Computed values

According to r²SCAN+rVV10//rev-vdW-DF2, the decomposition of CH3CH2I* into CH2CH2I* and H* over Ir(111) with MeCp preadsorbed at 1.9 × 10¹⁴ cm⁻² (1.61 nm² surface supercell) (remark: not checked against measurements) has a reaction energy (each species adsorbed separately) of -0.16 eV.